Calculated properties

film of Si3Ge(112) [P-4m2] [diamond structure (110)] on La4O4Se3(110) [Amm2] by r2SCAN+rVV10 => work of separation W_sep 1.75 J m-2, shortest nearest-neighbor distance across the interface 1.62 Å, interface dipole potential 0.974 eV
Fm-3m AgBr(110) on I-42d CuGaSe2(110) by r2SCAN+rVV10 => work of separation W_sep 0.688 J m-2, shortest nearest-neighbor distance across the interface 2.54 Å, interface dipole potential 0.00609 eV